First-principles data

ωB97M-V//ωB97X-D3(BJ) run on gaseous Ti(SiH3)(NMe2)3, name: tris(dimethylamido)(silyl)titanium finished: rms radius of the hole orbital for vertical ionization = 1.7 Å